We ran PBE on PtRu2GaAl2 (space group Cmmm) (in the PtNi2GaAl2 lattice) and found that its mean distance to the nearest neighbour is 2.539 Å and its mean distance from the Ru site to its 14 nearest neighbours is 2.747 Å.